DFT-HSE06 gives Ir₄SrY in #216 a bulk elastic modulus of 190 GPa. DFT-PBEsol gives InMgPt in #216 a bulk elastic modulus of 93 GPa. PET-OMAD-S (machine-learned potential) predicts that Pb₅S₄Se in #166 has a bulk elastic modulus of 52 GPa. SevenNet-0 (machine-learned potential) predicts that Li3NbSe2Te2 in Cmm2 has a bulk elastic modulus of 10 GPa. PET-OMAD-S (machine-learned potential) gives Li₂Pb₂Se₃ in #12 a bulk elastic modulus of 22 GPa. DFT-PBEsol gives Br₇Ca₂Cl in #1 a bulk elastic modulus of 15 GPa. DFT-PBEsol predicts that Al₂As₃B₂P in #6 has a bulk elastic modulus of 96 GPa. DFT-PBEsol predicts that MnTiNbAu in P4mm has a bulk elastic modulus of 156 GPa. DFT-PBEsol gives BaMg₃Te₄ in #194 a bulk elastic modulus of 44 GPa. DFT-PBEsol predicts that MoIr2Cu in P4/mmm has a bulk elastic modulus of 286 GPa. PET-MAD-S 1.6 (machine-learned potential) predicts that O₃S₃W₂ in #12 has a bulk elastic modulus of 53 GPa. DFT-PBEsol gives Al₂As₅In₄N in #6 a bulk elastic modulus of 67 GPa. PET-OMAD-S (machine-learned potential) predicts that HfNb₄Ta₄V in #2 has a bulk elastic modulus of 152 GPa. PET-MAD-S 1.6 (machine-learned potential) gives Mg₄Te₅Zn in #160 a bulk elastic modulus of 37 GPa. DFT-PBEsol predicts that N₃NbTaV in #8 has a bulk elastic modulus of 347 GPa. DFT-PBEsol predicts that AlAuLa in #12 has a bulk elastic modulus of 56 GPa.